Simulation summary

## γ′-TiNi₃
SCAN results
formation energy: -0.48 eV/atom
experiment: TiNi3 (hexagonal, P63/mmc): formation enthalpy -33.5 kcal/mol (298 K)

## KCsMg2As2 (space group P4mm)
r2SCAN+D3(BJ) results
remark: doubtful: it includes the strain energy of another functional's geometry
formation energy: -0.84 eV/atom